Simulation summary

Calculations on Chevrel-phase MnMo6Se8 with r2SCAN yield an electric field gradient V_zz at Mn of -10.0 ×10²¹ V/m², a (V_xx − V_yy)/V_zz at the Mn site of 0.02, a magnitude of C_Q(Mn) of 79.8 MHz, a Mn NQR frequency ν_NQR (highest line) of 24.0 MHz, an electric field gradient V_zz at Mo of 2.73 ×10²¹ V/m² and a (V_xx − V_yy)/V_zz at the Mo site of 0.44.